Calculations on tetragonal PbTiO3 (P4mm) (+1.6% uniaxial strain along [110], other dimensions held) with PBE yield a hole mass (harmonic mean over directions) of 0.506 m_e.
Calculations on ordered Mg$_{0.5}$Cd$_{0.5}$Te (P3m1, no. 156) (+0.75% (0001) biaxial strain) with WC yield a hole mass (harmonic mean over directions) of 0.356 m_e.
With PBEsol, we obtain for ordered TiGe$_{0.5}$Si$_{0.5}$O$_4$ (C2/m, no. 12) a hole mass (harmonic mean over directions) of 1.765 m_e.
Calculations on Sc3B4N7 (Cm) (at 2 GPa) with LAK yield a hole mass (harmonic mean over directions) of 0.976 m_e.
With TPSS, we obtain for Zr$_3$Si$_3$N$_8$ (R3, no. 146) (-3% (0001) biaxial strain) a hole mass (harmonic mean over directions) of 1.666 m_e.
With PBEsol, we obtain for Lu$_2$Ge$_2$O$_5$ (P$\bar{3}$m1, no. 164) (under 8 GPa pressure) a hole mass (harmonic mean over directions) of 1.391 m_e.
With PBEsol, we obtain for cubic SrSnO3 (Pm-3m) (at 5 GPa) (remark: doubtful) a hole mass (harmonic mean over directions) of 0.972 m_e.
Calculations on Ba$_2$SrHf$_3$O$_9$ (barium strontium hafnium oxide) (P4/mmm, no. 123) with PBE (remark: doubtful) yield a hole mass (harmonic mean over directions) of 1.312 m_e.
Calculations on Ba$_2$TiPbO$_6$ (barium titanium lead oxide) (Amm2, no. 38) (+1.5% (001) biaxial strain) with r2SCAN (remark: doubtful) yield a hole mass (harmonic mean over directions) of 0.830 m_e.
Calculations on magnesium metagermanate (R32, no. 155) with r2SCAN (remark: doubtful) yield a hole mass (harmonic mean over directions) of 2.540 m_e.
With PBEsol, we obtain for CdZnNb$_2$S$_7$ (cadmium zinc niobium sulfide) (C2, no. 5) (-0.75% (001) biaxial strain) a hole mass (harmonic mean over directions) of 0.474 m_e, an energy relative to the unstrained cell of 0.549 meV/atom and a mean in-plane stress, positive in tension of -0.349 GPa.
Calculations on SbFeO2F2 (C2/c) (+2% biaxial strain in the (100) plane, other dimensions held) with LDA (remark: doubtful: the k-points may have missed a band edge, or a crossing of bands) yield a hole mass (harmonic mean over directions) of 1.346 m_e.
Calculations on Ba2TiSnO6 (Pmm2) (-1.2% biaxial strain in the (100) plane) with PBE (remark: doubtful) yield a hole mass (harmonic mean over directions) of 1.108 m_e.
Calculations on NaKH2O2 (Pm) with PBEsol (remark: doubtful) yield a hole mass (harmonic mean over directions) of 1.617 m_e.
Calculations on a sheet of Zr2SSe3 with rev-vdW-DF2 yield a hole mass (harmonic mean over directions) of 0.200 m_e.
With GFN1-xTB (tight binding), we obtain for ZrTi3O8 (Cmmm) (-1.6% biaxial strain in the (010) plane) a hole mass (harmonic mean over directions) of 0.914 m_e, an energy relative to the unstrained cell of 6.530 meV/atom and a mean in-plane stress, positive in tension of -6.966 GPa.
Calculations on Cs$_2$AgBiF$_6$ (cesium silver bismuth fluoride) (Fm$\bar{3}$m, no. 225) with SCAN yield a hole mass (harmonic mean over directions) of 0.758 m_e.
Calculations on MgNiF$_4$ (magnesium nickel fluoride) (Cmmm, no. 65) with PBEsol (remark: doubtful) yield a hole mass (harmonic mean over directions) of 7.672 m_e.
With PBEsol, we obtain for ScInGa$_2$O$_6$ (scandium indium gallium oxide) (R3, no. 146) (uniaxially strained by -1.2% along [1$\bar{1}$00]) (remark: doubtful) a hole mass (harmonic mean over directions) of 1.892 m_e.
Calculations on α-gallium oxide (+3% (0001) biaxial strain) with PBEsol yield a hole mass (harmonic mean over directions) of 1.601 m_e and a mean in-plane stress, positive in tension of 12.78 GPa.
With PBE+D3, we obtain for Mg$_2$CdCaSe$_4$ (magnesium cadmium calcium selenide) (Cm, no. 8) (+1% (001) biaxial strain) (remark: doubtful) a hole mass (harmonic mean over directions) of 0.784 m_e.
Calculations on CdZnTiSe$_4$ (cadmium zinc titanium selenide) (I$\bar{4}$, no. 82) with PBEsol yield a hole mass (harmonic mean over directions) of 0.755 m_e.
Calculations on ordered Ba$_{0.25}$Sr$_{0.25}$Ca$_{0.5}$TiO$_3$ (I4/mmm, no. 139) (+1% (001) biaxial strain) with PBE (remark: doubtful) yield a hole mass (harmonic mean over directions) of 1.216 m_e.
Calculations on Y$_2$GeSiO$_7$ (Cm, no. 8) (-0.75% (010) biaxial strain) with PBE (remark: doubtful) yield a hole mass (harmonic mean over directions) of 3.140 m_e.
Calculations on ordered Sn$_{0.5}$Ge$_{0.5}$S$_{1.5}$Se$_{0.5}$ (P1, no. 1) (+1.5% (001) biaxial strain) with LDA (remark: doubtful) yield a hole mass (harmonic mean over directions) of 0.689 m_e.
Calculations on GeZr3O8 (P-4m2) with PBE yield a hole mass (harmonic mean over directions) of 1.392 m_e.
Calculations on ordered Ta$_{1.5}$Nb$_{0.5}$O$_5$ (Cm, no. 8) (-1.5% (100) biaxial strain) with PBEsol yield a hole mass (harmonic mean over directions) of 1.887 m_e, an energy relative to the unstrained cell of 6.087 meV/atom and a mean in-plane stress, positive in tension of -3.850 GPa.
With AM05, we obtain for rorisite (CaFCl) (P4/nmm, no. 129) (+3.6% (100) biaxial strain) (remark: doubtful) a hole mass (harmonic mean over directions) of 1.481 m_e.
With r2SCAN, we obtain for Cs2CdSnBr2Cl4 (I4/mmm) a hole mass (harmonic mean over directions) of 0.526 m_e.
With PBE+D3(BJ), we obtain for calcium chloride (R$\bar{3}$m, no. 166) (remark: doubtful) a hole mass (harmonic mean over directions) of 1.162 m_e.
With PBEsol, we obtain for SrAl$_2$HfO$_6$ (strontium aluminum hafnium oxide) (R32, no. 155) (remark: doubtful) a hole mass (harmonic mean over directions) of 1.004 m_e.
With PBE, we obtain for YScInAlO$_6$ (R3, no. 146) (uniaxially strained by +3% along [1$\bar{1}$00]) (remark: doubtful) a hole mass (harmonic mean over directions) of 1.660 m_e.